First-principles data

Compound, Symmetry, Functional, Theoretical Eg [eV]
SrO2, I4/mmm, HSE, 4.8
Zr2RhPtCuSn2, R3m, HSE, 0.4
PbS2, Pa-3, HSE06 with spin-orbit coupling, 1.0
Cs3InSb2, C2/m, HSE, 1.4
InGa12AlN14, P3, HSE, 3.1
LiGa3SnP4, R3m, HSE, 1.6
Sr2PaP3, C2/c, DD-RSH-CAM with spin-orbit coupling, 1.1
Mn2Fe3Ni3, Pmm2, r²SCAN, 0.0
Ta5AlGe2, I4/mcm, r²SCAN, 0.0
Zn2TiGeN4, Pc, DD-r2SCANH with spin-orbit coupling, 4.3
KO2, Immm, HSE06+D3, 2.3
Ba3SrHf4O12, Im-3m, r²SCAN, 4.2